Computed values

| formula | case | method | shortest bond from adsorbate Ni to surface Al [Å] | shortest bond from adsorbate Ni to surface Ni [Å] | shortest bond from adsorbate C to surface Al [Å] | longest C-C bond length within the adsorbate [Å] | longest Ni-C bond length within the adsorbate [Å] |
|---|---|---|---|---|---|---|---|
| NiCp adsorbed on Al/Ni-terminated NiAl(110) precovered with 12.2 Al per nm² | A = 1.64 nm² | rev-vdW-DF2 | 2.36 | 2.77 | 2.12 | 1.48 | 2.25 |